Simulation summary

compound; space group; system; method; strain normal to the plane (at 1.4% shear strain) [%]; strain normal to the plane (at 3.5% shear strain) [%]; strain normal to the plane (at 7% shear strain) [%]; strain normal to the plane (at 10.5% shear strain) [%]; strain normal to the plane (at 14% shear strain) [%]; strain normal to the plane (at 17.5% shear strain) [%]
silicon (Si); Fd-3m; ordered alloy formed by replacing 1 out of every 2 Si atoms with Ge, neutral SiGe cell of symmetry F-43m, in shear on (111) along [11-2], other stresses relaxed; DFT (r2SCAN); 0.0; 0.0; 0.1; 0.2; 0.2; 0.2